BEEF-vdW gives Al substituting for Sn (6-fold site) in PdNiAu2Sn4 (P2/m) (1 in 16) (remark: doubtful: it includes the strain energy of another functional's geometry) a substitution energy of -0.14 eV. PET-OMAD-S (machine-learned potential) predicts that Sn substituting for Ge in MgAu6Ge (P4/mmm) (1 in 4) has a substitution energy of -0.44 eV. r2SCAN+D3(BJ)-ATM+SOC predicts that the As_Se defect (site 9 of 10) in trigonal TaTi2Sn2Se10 (P3m1, trigonal) (1 of 30 replaced) (remark: doubtful: it includes the strain energy of another functional's geometry) has a substitution energy of 1.55 eV. DFT-r2SCAN predicts that the Sb_Mg defect in monoclinic Mg2C3 (C2/m, monoclinic) (1 of 24 replaced) has a substitution energy of 4.89 eV. DFT-HSE06 gives the N_O defect (next to 3 Sn) in monoclinic Mn2Sn3O8 (C2/m, monoclinic) (1 of 16 replaced) (remark: doubtful: it includes the strain energy of another functional's geometry) a substitution energy of 4.62 eV. r2SCAN+rVV10 gives the As_Ge defect in tetragonal SrRu2Ge2 (I4/mmm, tetragonal) (1 of 10 replaced) (remark: doubtful: it includes the strain energy of another functional's geometry) a substitution energy of -0.62 eV. DFT-HSE06 gives the Ta_Ge defect (4-fold site) in γ-Ge3N4 (Fd-3m, cubic) (1 of 12 replaced) (remark: doubtful: it includes the strain energy of another functional's geometry) a substitution energy of -0.30 eV. DFT-HSE06 gives the Al_In defect (site 3 of 3) in monoclinic In3Ga3P2Sb4 (Cm, monoclinic) (1 of 9 replaced) a substitution energy of -0.51 eV. DFT-PBEsol predicts that the Ni_Cr defect (site 2 of 3) in orthorhombic Cr5B6 (Cmmm, orthorhombic) (1 of 20 replaced) has a substitution energy of 0.92 eV. r2SCAN+rVV10+SOC predicts that the Y_Ca defect in orthorhombic Ca2SnO4 (Pbam, orthorhombic) (1 of 8 replaced) (remark: doubtful: it includes the strain energy of another functional's geometry) has a substitution energy of 0.04 eV. SG4 gives the Si_Al defect in rhombohedral InAlO2 (R-3m, rhombohedral) (1 of 7 replaced) (remark: doubtful) a substitution energy of 0.97 eV. r2SCAN+D3(BJ) predicts that the Ba_Y defect in monoclinic KYSiS4 (P21, monoclinic) (1 of 4 replaced) has a substitution energy of 2.35 eV.